Simulation summary

According to LAK, Y2Pd2CdHgGe4 (C222) (remark: doubtful: it includes the strain energy of another functional's geometry) has an energy of mixing from YPdCdGe2 and YPdHgGe2 in the I-4m2 structure of 2.214 meV/atom.